Computed values

Crystal	Functional	F-P distance in the transition state (breaking bond) [Å]	Magnitude of the transition state's imaginary frequency (rigid slab) [cm-1]	Net Bader charge on the adsorbate in the transition state [e]	Zero-point correction to the forward barrier [eV]
surface reaction PF3* → PF2* + F* on the Ni-terminated δ-Ni2Si(100) surface (axes b < a < c)	rev-vdW-DF2	2.13	219	-0.50	-0.05